Calculations on SiBr₄ adsorbed at the bare (101) facet of anatase-phase TiO₂ (coverage 0.86 per nm², reacted: split into SiBr3 (on O and Ti) and Br (on Ti), 1 Br-Si bond opened) with r²SCAN+rVV10 (remark: not checked against measurements; other products may be lower) yield an adsorption energy with surface reaction, referenced to the gas-phase molecule (exothermic negative) of -1.66 eV.